First-principles data

1. Cs3TeO3F3 (R3, no. 146): r2SCAN meta-GGA c33 40.28 GPa, c44 18.83 GPa, VRH Poisson's ratio 0.333, longitudinal sound velocity vl (polycrystalline) 3.210 km s⁻¹, S-wave velocity of the polycrystalline material 1.606 km s⁻¹, Debye temperature (elastic) 192.6 K
2. hcp Kr (P63/mmc), at 1.5 GPa: r2SCAN+D3(BJ) c33 22.83 GPa, c44 4.68 GPa, VRH Poisson's ratio 0.303
3. TaPd6Sb (P4/mmm, no. 123): HSE12s c33 232.5 GPa, c44 38.49 GPa, VRH Poisson's ratio 0.370, longitudinal sound velocity vl (polycrystalline) 4.464 km s⁻¹, S-wave velocity of the polycrystalline material 2.030 km s⁻¹, Debye temperature (elastic) 272.6 K
4. Na2SrCdSb2 (P-4m2, no. 115): DFT (PBEsol) c33 45.19 GPa, c44 6.12 GPa, VRH Poisson's ratio 0.307, longitudinal sound velocity vl (polycrystalline) 2.946 km s⁻¹, S-wave velocity of the polycrystalline material 1.556 km s⁻¹, Debye temperature (elastic) 164.0 K
5. NbRu5NiAl5 (I-4m2, no. 119): HSE06 hybrid DFT c33 396.6 GPa, c44 119.0 GPa, VRH Poisson's ratio 0.263, longitudinal sound velocity vl (polycrystalline) 6.916 km s⁻¹, S-wave velocity of the polycrystalline material 3.924 km s⁻¹, Debye temperature (elastic) 547.6 K
6. K2MgCl2I2 (I4/mmm), at 1.5 GPa: r2SCAN meta-GGA c33 47.32 GPa, c44 8.07 GPa, VRH Poisson's ratio 0.294, longitudinal sound velocity vl (polycrystalline) 3.692 km s⁻¹, S-wave velocity of the polycrystalline material 1.994 km s⁻¹, Debye temperature (elastic) 213.3 K
7. V2PtNi3 (P4/mmm, no. 123): r2SCAN meta-GGA c33 320.6 GPa, c44 117.9 GPa, VRH Poisson's ratio 0.344, longitudinal sound velocity vl (polycrystalline) 5.635 km s⁻¹, S-wave velocity of the polycrystalline material 2.750 km s⁻¹, Debye temperature (elastic) 400.2 K
8. MgPbSnSe3 (P3m1, no. 156), at the lattice parameters of MgPbSnS3: r2SCAN meta-GGA c33 125.1 GPa, c44 63.38 GPa, VRH Poisson's ratio 0.317, longitudinal sound velocity vl (polycrystalline) 4.457 km s⁻¹, S-wave velocity of the polycrystalline material 2.306 km s⁻¹, Debye temperature (elastic) 270.3 K
9. Na2ThP2 (P-3m1): DFT (PBEsol) c33 60.77 GPa, c44 30.25 GPa, VRH Poisson's ratio 0.240, longitudinal sound velocity vl (polycrystalline) 4.409 km s⁻¹, S-wave velocity of the polycrystalline material 2.580 km s⁻¹, Debye temperature (elastic) 295.1 K
10. Sc4PSe3 (I4/mmm): r2SCAN meta-GGA c33 168.2 GPa, c44 39.25 GPa, VRH Poisson's ratio 0.247, longitudinal sound velocity vl (polycrystalline) 5.879 km s⁻¹, S-wave velocity of the polycrystalline material 3.406 km s⁻¹, Debye temperature (elastic) 414.6 K
11. MoPt5Cu4 (P4/mmm): DFT (PBEsol) c33 274.1 GPa, c44 119.8 GPa, VRH Poisson's ratio 0.329, longitudinal sound velocity vl (polycrystalline) 4.699 km s⁻¹, S-wave velocity of the polycrystalline material 2.371 km s⁻¹, Debye temperature (elastic) 331.8 K
12. Cs2KHfOF5 (I4mm, no. 107): HSE06 hybrid DFT c33 57.32 GPa, c44 15.08 GPa, VRH Poisson's ratio 0.279, longitudinal sound velocity vl (polycrystalline) 3.363 km s⁻¹, S-wave velocity of the polycrystalline material 1.862 km s⁻¹, Debye temperature (elastic) 226.4 K
13. MgHg2ZnTe4 (P-4m2), on the lattice of CdHg2ZnTe4: DFT (PBEsol) c33 53.02 GPa, c44 19.67 GPa, VRH Poisson's ratio 0.337, longitudinal sound velocity vl (polycrystalline) 3.084 km s⁻¹, S-wave velocity of the polycrystalline material 1.530 km s⁻¹, Debye temperature (elastic) 159.9 K
14. CaAu3Ni2 (P6/mmm, no. 191), at the lattice parameters of BaAu3Ni2: r2SCAN meta-GGA c33 170.6 GPa, c44 45.62 GPa, largest local spin magnetic moment μ_spin 0.329 Bohr magnetons, VRH Poisson's ratio 0.326, longitudinal sound velocity vl (polycrystalline) 3.423 km s⁻¹, S-wave velocity of the polycrystalline material 1.741 km s⁻¹
15. ZrTiC2 (P-3m1): DFT (PBEsol) c33 455.0 GPa, c44 181.8 GPa, VRH Poisson's ratio 0.219, longitudinal sound velocity vl (polycrystalline) 8.900 km s⁻¹, S-wave velocity of the polycrystalline material 5.336 km s⁻¹, Debye temperature (elastic) 782.6 K
16. Cs2GeBr4 (I4/mmm, no. 139): r2SCAN meta-GGA c33 32.89 GPa, c44 3.87 GPa, VRH Poisson's ratio 0.306, longitudinal sound velocity vl (polycrystalline) 2.646 km s⁻¹, S-wave velocity of the polycrystalline material 1.400 km s⁻¹, Debye temperature (elastic) 136.8 K
17. V5ReRu4 (P4/mmm, no. 123): DFT (PBEsol) c33 405.9 GPa, c44 112.6 GPa, VRH Poisson's ratio 0.332, longitudinal sound velocity vl (polycrystalline) 6.299 km s⁻¹, S-wave velocity of the polycrystalline material 3.156 km s⁻¹, Debye temperature (elastic) 445.8 K
18. NbWS3Se (P3m1, no. 156): r2SCAN+D3(BJ) c33 58.81 GPa, c44 10.88 GPa, VRH Poisson's ratio 0.259
19. CS2 (P4_2/mnm, no. 136): optB86b-vdW c33 9.60 GPa, c44 3.44 GPa, VRH Poisson's ratio 0.367
20. Ta3Ru4Ti (I4/mmm): HSE06 hybrid DFT c33 365.6 GPa, c44 80.80 GPa, VRH Poisson's ratio 0.341, longitudinal sound velocity vl (polycrystalline) 5.424 km s⁻¹, S-wave velocity of the polycrystalline material 2.666 km s⁻¹, Debye temperature (elastic) 359.3 K
21. HfW2N (P4/nmm, no. 129): r2SCAN meta-GGA c33 504.0 GPa, c44 127.3 GPa, VRH Poisson's ratio 0.289, longitudinal sound velocity vl (polycrystalline) 5.342 km s⁻¹, S-wave velocity of the polycrystalline material 2.909 km s⁻¹, Debye temperature (elastic) 401.9 K
22. YTi3N4 (P6_3/mmc, no. 194): r2SCAN meta-GGA c33 497.0 GPa, c44 179.8 GPa, VRH Poisson's ratio 0.222, longitudinal sound velocity vl (polycrystalline) 9.230 km s⁻¹, S-wave velocity of the polycrystalline material 5.519 km s⁻¹, Debye temperature (elastic) 830.1 K
23. Y2Pt3PdZn2 (P3m1): r2SCAN meta-GGA c33 183.9 GPa, c44 44.46 GPa, VRH Poisson's ratio 0.342, longitudinal sound velocity vl (polycrystalline) 4.120 km s⁻¹, S-wave velocity of the polycrystalline material 2.019 km s⁻¹, Debye temperature (elastic) 255.1 K
24. Zr3TiAs4 (P3m1): DFT (PBEsol) c33 216.0 GPa, c44 121.7 GPa, VRH Poisson's ratio 0.265, longitudinal sound velocity vl (polycrystalline) 5.777 km s⁻¹, S-wave velocity of the polycrystalline material 3.265 km s⁻¹, Debye temperature (elastic) 404.6 K
25. BCl3 (P63/m), at 8 GPa: PBEsol+D3 c33 82.21 GPa, c44 15.35 GPa, VRH Poisson's ratio 0.294
26. Pt2Pd3Cu (P4/mmm, no. 123): DFT (PBEsol) c33 259.0 GPa, c44 93.60 GPa, VRH Poisson's ratio 0.365, longitudinal sound velocity vl (polycrystalline) 4.561 km s⁻¹, S-wave velocity of the polycrystalline material 2.100 km s⁻¹, Debye temperature (elastic) 291.1 K
27. PdZnIn4 (P4/mmm, no. 123): DFT (PBEsol) c33 85.30 GPa, c44 32.71 GPa, VRH Poisson's ratio 0.320, longitudinal sound velocity vl (polycrystalline) 3.552 km s⁻¹, S-wave velocity of the polycrystalline material 1.829 km s⁻¹, Debye temperature (elastic) 217.6 K
28. Ag2TiN2 (P-3m1, no. 164): DFT (PBEsol) c33 229.1 GPa, c44 19.08 GPa, VRH Poisson's ratio 0.374, longitudinal sound velocity vl (polycrystalline) 5.355 km s⁻¹, S-wave velocity of the polycrystalline material 2.401 km s⁻¹, Debye temperature (elastic) 351.0 K
29. CaAuP (I-4m2): r2SCAN meta-GGA c33 163.6 GPa, c44 23.16 GPa, VRH Poisson's ratio 0.340, longitudinal sound velocity vl (polycrystalline) 4.126 km s⁻¹, S-wave velocity of the polycrystalline material 2.032 km s⁻¹, Debye temperature (elastic) 245.2 K
30. Sc4RuNi (I422, no. 97), external pressure of 4 GPa: DFT (PBEsol) c33 186.2 GPa, c44 12.77 GPa, VRH Poisson's ratio 0.397, longitudinal sound velocity vl (polycrystalline) 5.262 km s⁻¹, S-wave velocity of the polycrystalline material 2.174 km s⁻¹, Debye temperature (elastic) 279.3 K
31. Mg2Pt9Au (P4/mmm): DFT (PBEsol) c33 299.5 GPa, c44 89.68 GPa, VRH Poisson's ratio 0.349, longitudinal sound velocity vl (polycrystalline) 4.232 km s⁻¹, S-wave velocity of the polycrystalline material 2.036 km s⁻¹, Debye temperature (elastic) 275.6 K
32. V4Si2CN (P-3m1): DFT (PBEsol) c33 355.1 GPa, c44 179.9 GPa, VRH Poisson's ratio 0.276, longitudinal sound velocity vl (polycrystalline) 8.329 km s⁻¹, S-wave velocity of the polycrystalline material 4.634 km s⁻¹, Debye temperature (elastic) 691.9 K